Si36O75H6 model of amorphous SiO2 with a 1:6 OH-to-Si ratio, one NH3 molecule, bottleneck of one cell, d(center–nearest atom) = 2.04 Å in the unperturbed host, guest–host d_min = 2.18 Å for H···O
functional: rev-vdW-DF2 on r2SCAN+rVV10 geometries
remark: not checked against measurements; the glass is a bond-switching model; one of the path's saddles is unconfirmed, so the barrier may be too low; a lower path may be missing
barrier to permeation (highest point of the easiest path through the glass, relative to the free gas): 0.00 eV
barrier to diffusion (highest point of the easiest path through the glass, relative to the lowest site): 0.84 eV

theta-Al2O3 (C2/m), Hf on Al's site next to N on O's site, in its lowest form at each charge
functional: HSE06
remark: the supercell may bias an open shell's anisotropy; not checked against measurements
change in formation energy at a hydrostatic volume change of -1.5% (charge -1, Fermi level at the valence band top): 280 meV
change in formation energy at a hydrostatic volume change of +1.5% (charge -1, Fermi level at the valence band top): -273 meV
change in formation energy at -2% biaxial strain in the (001) plane (charge -1, Fermi level at the valence band top): 685 meV
change in formation energy at +2% biaxial strain in the (001) plane (charge -1, Fermi level at the valence band top): -663 meV
change in formation energy at -1% strain under uniaxial stress along [100] (charge -1, Fermi level at the valence band top): 105 meV
change in formation energy at +1% strain under uniaxial stress along [100] (charge -1, Fermi level at the valence band top): -103 meV

a Ge dangling bond (backed by two Si and one Ge) with added SH near the interface of SiO2 on relaxed Si0.25Ge0.75(001), 1.4 Å into the Si0.25Ge0.75 from interface 1
functional: HISS
remark: one site in one model; shallow levels aren't counted; a lower structure may be missing; its depth differs with its charge
stable charge across the gap of Si0.25Ge0.75: 0.00 e

low-cristobalite SiO2(101) carrying 4.9 single (Q³) SiOH groups per 100 Å², reaction O-H* + Si(OEt)4 + H2O → O-Si(OEt)3* + EtOH + H2O (first ligand exchange), computational cell spanning 1.63 nm^2
functional: RPBE//r2SCAN+rVV10
remark: not checked against measurements
co-adsorption energy of both molecules before reaction (negative if bound): -0.20 eV
reaction energy (from the separated reactants to the separated products): -0.13 eV
reaction energy (from the separated reactants to the separated products, at the best site found): -0.07 eV
reaction energy (from the separated reactants to the adsorbed products, before desorption): -0.46 eV
desorption energy of both gaseous products: 0.32 eV

OH adsorbed on Mo(110) already carrying 2.9 (CH3)3CN adsorbates per square nanometre, periodic surface cell of 1.75 square nanometres
functional: optB88-vdW//rev-vdW-DF2
remark: the same calculation in rev-vdW-DF2 missed its lab check on clean surfaces; the clean surface's cell may differ in width
change in adsorption energy from the clean surface (positive if weaker): 0.07 eV

amorphous Ga2O3, Ga atom (with a share of the trapped electrons; neighbours O at 1.92, 2.01, 2.01 and 2.11 Å; nearest metal Ga at 2.46 Å; 3.34 Å from the defect) at interstitial H (charge -1; as a hydroxyl; nearest metals Ga at 2.5 Å, Ga at 2.6 Å, Ga at 3.1 Å, Ga at 3.1 Å and Ga at 3.2 Å)
functional: r²SCAN
remark: not checked against measurements; a learned potential made the glass; metals trap two of the electrons; includes a lasting rearrangement of the glass; without the cell's charged background, about 0.2 eV higher per unit of positive charge; with the core hole its sign may differ
initial-state Ga 1s binding-energy shift (relative to its element's mean in the defect-free film): -0.49 eV
initial-state Ga 1s binding-energy shift (relative to the same atom without the defect): 0.20 eV

a-In–Ga–Zn–O with cation ratio In:Ga:Zn = 1:3:6, O atom (of a hydroxyl; neighbours Zn at 1.90 Å (which has 4 O), Zn at 2.21 Å (5 O), In at 2.30 Å (6 O); H at 0.997 Å; 1.0 Å from the defect) at interstitial H (charge -1; as a hydroxyl; nearest metals Zn at 2.3 Å, Zn at 2.4 Å, Ga at 2.6 Å, Zn at 2.6 Å and In at 3.0 Å)
functional: LAK on r2SCAN geometries
remark: such values missed their lab check; a learned potential made the glass; metals trap two of the electrons, and in HSE06 such forms are almost never as stable as charge +1; includes a lasting rearrangement of the glass; the sign means little, as η is near 1
quadrupole coupling C_Q of ¹⁷O: -4.16 MHz
field-gradient asymmetry η: 0.83

Si-O bond breaking by H2O in the water-solvated Si(OSiH3)F2-OSiH3 cluster model of SiO2, 1 extra explicit H2O, pure water, associative mechanism
functional: ωB97M-V/C-PCM//B3LYP-D4
remark: this method missed its lab check
Gibbs energy of the product complex relative to the separated reactants (25 °C): 29.9 kJ/mol